Q: What does DFT (PBE) give for Eu2SeTe [R-3m, no. 166] ((0001)-plane biaxial strain: -1.6%)?
A: The volume per atom is 30.7 Å^3/atom.

Q: What does DFT (PBE) give for LiZnPS4 [I-4, no. 82] (under an applied pressure of 1 GPa)?
A: The volume strain ε_V is -3.109 %.

Q: What does DFT (PBE) give for Al6P5As [P3m1, no. 156]?
A: The hole effective mass (harmonic mean over directions) is 0.390 m_0.

Task: estimate the DFT (PBE) result for Hf2TiGeSi4 [Pm] (+1.2% uniaxial strain along [010]).
Answer: calculated bandgap energy 0.00 eV

Q: What does DFT (PBE) give for AuCu9In2 [Cmmm, no. 65] (under an applied pressure of 6 GPa)?
A: The volume per atom is 13.5 Å^3/atom.

Q: What does r²SCAN+rVV10 give for HgMgTe2 [P6_3mc, no. 186] (remark: doubtful: it includes the strain energy of another functional's geometry)?
A: The formation enthalpy is -0.57 eV atom⁻¹.

Task: estimate the DFT (r2SCAN) result for hcp Cr [P6_3/mmc, no. 194].
Answer: mean density of states in a window of roughly ±0.2 eV centred on E_F 1.249 states/eV per atom and mean magnitude of the group velocity on the Fermi surface 3.664 10⁵ m/s

Q: What does DFT (LDA) give for Ta5P6 [P6_3/mcm, no. 193] (remark: doubtful: it includes the strain energy of another functional's geometry)?
A: The formation enthalpy is -0.62 eV atom⁻¹.

Q: What does DFT (PBEsol) give for a 2D sheet of HfSSe?
A: The ionization potential is 5.70 eV.

Task: estimate the SevenNet-0 (machine-learned potential) result for KFeSe2 [C2/c, no. 15] ((001)-plane biaxial strain: +1.5%).
Answer: elastic strain energy 0.842 meV/atom and ⟨σ_∥⟩ (tension positive) 0.304 GPa

Task: estimate the DFT (PBEsol) result for Li5NCl2 [R-3m].
Answer: volume per atom 13.3 Å^3/atom

Task: estimate the SevenNet-l3i5 (machine-learned potential) result for ZrPt3Si4 [Pm, no. 6] (remark: without LO-TO splitting).
Answer: highest-frequency Γ mode without LO–TO splitting 376 cm⁻¹

Task: estimate the TPSS result for Ti2SiGe [Pmmm] (remark: doubtful: it includes the strain energy of another functional's geometry).
Answer: formation enthalpy -0.55 eV atom⁻¹

Task: estimate the MACE-MPA-0 (machine-learned potential) result for WMo7Ir5Pt3 [Pm, no. 6].
Answer: volume per atom 15.0 Å^3/atom

Q: What does SevenNet-l3i5 (machine-learned potential) give for EuGeSb2 [P3m1, no. 156] (remark: doubtful: it relaxed to a cell whose proportions differ from the given one's by over 8%)?
A: The lowest zone-center optical phonon frequency (negative if imaginary) is 17.96 cm⁻¹.

Q: What does DFT (PBE) give for InYAl2N4 [P-42m, no. 111]?
A: The volumetric mass density is 4.776 g/cc, the mean nearest-neighbor separation is 2.013 Å, the a is 4.715 Å, the c is 4.905 Å and the average distance from the Y site to its 4 nearest neighbors is 2.216 Å.